Crystal, Space group, Method, Result
O8Sr6Zr, No. 225, HSE06 hybrid DFT, theoretical least direct gap 5.32 eV
B4NbTi, No. 191, r²SCAN+rVV10, volume 8.8 Å³ per atom